Simulation summary

With r2SCAN, we obtain for YFe₄B₈ (Fmmm) a net spin moment of 0.0 μB per atom.
With r2SCAN, we obtain for Y₃Mn₃Ga₂Si (P6̄2m) a net spin moment of 0.4 μB per atom.
With r2SCAN+rVV10, we obtain for Ag2YBiS4 (R-3m) a net spin moment of 0.0 μB per atom.
Calculations on Ca₃Pa₂Si₁₀ (R3̄m) with r2SCAN yield a net spin moment of 0.0 μB per atom.
Calculations on molybdenum dioxide (R3m) with PBE yield a net spin moment of 0.0 μB per atom.
With r2SCAN+U+rVV10, we obtain for FeGaCl₃ (P1̄) a net spin moment of 0.0 μB per atom.
Calculations on Gd2OCl4 (P21/m) with r2SCAN+rVV10 yield a net spin moment of 0.0 μB per atom.
Calculations on RbLa3O5 (R3m) with r2SCAN yield a net spin moment of 0.0 μB per atom.
Calculations on Na2TiF6 (Fddd) with r2SCAN yield a net spin moment of 0.0 μB per atom.
Calculations on ferrous oxide (P4/nmm) with r2SCAN yield a net spin moment of 0.0 μB per atom.
Calculations on Zr2Rh2In (P4/mbm) with r2SCAN yield a net spin moment of 0.0 μB per atom.
With r2SCAN, we obtain for TbCo3B2 (P6/mmm) (remark: 4f moments left out) a net spin moment of 0.0 μB per atom. Experimentally, it has a saturation moment per atom of 1.03 μB.
With r2SCAN, we obtain for ThNi₂H₆ (P6/mmm) a net spin moment of 0.0 μB per atom.
With r2SCAN+rVV10, we obtain for KLi₂Ag₃S₃ (P6₃22) a net spin moment of 0.0 μB per atom.
With r2SCAN+U, we obtain for Cs₃CoFeO₅ (Cmcm) a net spin moment of 0.0 μB per atom.
With r2SCAN, we obtain for RhPb (Pm-3m) a net spin moment of 0.0 μB per atom.
With r2SCAN, we obtain for Ca₃AgRuO₆ (R3̄c) a net spin moment of 0.0 μB per atom.
With r2SCAN, we obtain for Mg₄CdZnN₄ (P4/mmm) a net spin moment of 0.0 μB per atom.
Calculations on Cr₂SeBr₃ (Cc) with r2SCAN+rVV10 yield a net spin moment of 0.0 μB per atom.
With r2SCAN, we obtain for O1-CoO2 (P-3m1) a net spin moment of 0.0 μB per atom.
Calculations on CoGa₄ (I4/mmm) with r2SCAN yield a net spin moment of 0.0 μB per atom.
Calculations on Mg2SiS4 (Fd-3m) with r2SCAN yield a net spin moment of 0.0 μB per atom.
With PBE, we obtain for CrTiN₂ (Pmm2) a net spin moment of 0.0 μB per atom.
Calculations on Mg₂AsN₃ (Cmc2₁) with HSE06 yield a net spin moment of 0.0 μB per atom.
Calculations on Cs2AgIBr2 (Cmc21) with HSEsol yield a net spin moment of 0.0 μB per atom.
With PBE, we obtain for Cs₂Ag₂SnTe₄ (P4₂/mcm) a net spin moment of 0.0 μB per atom.
Calculations on Li2SrCaP2 (P-3m1) with r2SCAN yield a net spin moment of 0.0 μB per atom.
Calculations on NaLiSiH₆ (P3̄1c) with r2SCAN yield a net spin moment of 0.0 μB per atom.
With r2SCAN, we obtain for NaLi₅O₃ (R3̄m) a net spin moment of 0.0 μB per atom.
With r2SCAN, we obtain for PaPtP (P-6m2) a net spin moment of 0.0 μB per atom.
Calculations on PaBiSb (P4/nmm) with r2SCAN+rVV10 yield a net spin moment of 0.0 μB per atom.
Calculations on K₂MnS₂ (Ibam) with r2SCAN yield a net spin moment of 0.0 μB per atom.